crystal, space group, method, total magnetic moment per atom [μB/atom]
In3Al2BiSb4, R3m, r²SCAN+rVV10, 0.0
Ge11Si3Se20S8, P222, HSEsol, 0.0
CdSbAs, I212121, DFT (r2SCAN), 0.0
KAgZn2As2Se6, I222, DFT (r2SCAN), 0.0
ordered Cs0.5K0.5I, R-3m, r²SCAN+rVV10, 0.0
Be3SiP2S2, P-4m2, r²SCANh, 0.0
V6PtZn, Pm-3, DFT (r2SCAN), 0.0
Tc2Os3C, P-6m2, DFT (r2SCAN), 0.0